MACE-MPA-0 (machine-learned potential) predicts that beta-Fe2PO5 (+2% biaxial strain in the (001) plane, other dimensions held) has a strain energy Es of 5.202 meV/atom and a mean in-plane stress σ∥ (positive = tensile) of 4.840 GPa.
GFN1-xTB (tight binding) gives GeSi4 (R3m) (+1.5% uniaxial strain along [11-20]) a strain energy Es of 1.785 meV/atom and a tension-positive uniaxial stress of 1.692 GPa.
LDA predicts that a sheet of TiSn2S6 (+1.5% biaxial strain in its plane) has a strain energy Es of 4.306 meV/atom and an average in-plane stress (tensile positive) of 1.282 N/m.
r2SCAN gives Sn5SiGe6 (P31m) (+2% biaxial strain in the (0001) plane, other dimensions held) a strain energy Es of 9.628 meV/atom and a mean in-plane stress σ∥ (positive = tensile) of 2.636 GPa.
PBEsol gives a sheet of BiCl3 (+1.2% biaxial strain in its plane) a strain energy Es of 0.527 meV/atom and an average in-plane stress (tensile positive) of 0.211 N/m.
PBEsol predicts that antifluorite K2Se (Fm-3m) (+1.5% biaxial strain in the (001) plane) has a strain energy Es of 1.659 meV/atom and a mean in-plane stress σ∥ (positive = tensile) of 0.498 GPa.
MACE-MPA-0 (machine-learned potential) gives cadmium sulfide (P63mc) (-1.5% uniaxial strain along [0001]) a strain energy Es of 1.150 meV/atom and a tension-positive uniaxial stress of -0.922 GPa.
PET-OMAD-S+D3(BJ) (machine-learned potential) gives In3Ga2AlAs6 (P-4m2) (+3.6% uniaxial strain along [100]) a strain energy Es of 7.665 meV/atom and a tension-positive uniaxial stress of 2.700 GPa.
PET-OMat-S (machine-learned potential) gives 21R-silicon carbide (+3.6% biaxial strain in the (0001) plane) a strain energy Es of 43.83 meV/atom and a mean in-plane stress σ∥ (positive = tensile) of 17.23 GPa.
r2SCAN predicts that Co2Ni3Si10 (Immm) (-1.5% uniaxial strain along [100]) has a strain energy Es of 2.099 meV/atom and a tension-positive uniaxial stress of -3.568 GPa.
PBE gives tetragonal diiron arsenide (P4/nmm) (+1.5% biaxial strain in the (001) plane, other dimensions held) (remark: doubtful) a strain energy Es of 3.990 meV/atom.
PBEsol gives Cu2InAlO4 (P-3m1) (+3% biaxial strain in the (10-10) plane, other dimensions held) (remark: doubtful) a strain energy Es of 24.60 meV/atom and a mean in-plane stress σ∥ (positive = tensile) of 11.36 GPa.
PBEsol predicts that In2GaP3 (Imm2) (+2.25% shear strain between [010] and [001]) has a strain energy Es of 1.836 meV/atom and a τ_shear of 1.114 GPa.
PET-OMat-S+D3(BJ) (machine-learned potential) gives cubic diamond (carbon) (+1% biaxial strain in the (110) plane) a strain energy Es of 4.183 meV/atom and a mean in-plane stress σ∥ (positive = tensile) of 11.64 GPa.
PET-OMat-S (machine-learned potential) gives Mn3Co3Pt2 (P4mm) (+2.4% uniaxial strain along [110], other dimensions held) (remark: not the ground state) a strain energy Es of 5.545 meV/atom and a tension-positive uniaxial stress of 5.480 GPa.
PBE predicts that Pb2SSe (R-3m) (-0.5% uniaxial strain along [1-100]) has a strain energy Es of 0.137 meV/atom and a tension-positive uniaxial stress of -0.287 GPa.